Computed values

compound & theory & remark & ZPE-uncorrected reaction energy (electronic energies only) [eV] & Gibbs reaction energy at 200 °C, all gases at 1 bar each [eV] & Gibbs reaction energy at 300 °C, all gases at 1 bar each [eV] & Gibbs reaction energy at 400 °C, all gases at 1 bar each [eV] \\
\hline
reaction CoCp2(g) + 2 Si2Cl6(g) + H2(g) → CoSi(s) + 3 SiCl4(g) + 2 CpH(g) & rev-vdW-DF2 & this method missed its lab check, putting depositions too far uphill & -1.74 & -2.23 & -2.35 & -2.45 \\
reaction 3/4 Co(s) + N2O(g) → 1/4 Co3O4(s) + N2(g) & optB88-vdW//rev-vdW-DF2 & not checked against measurements & -2.59 & -2.52 & -2.50 & -2.48 \\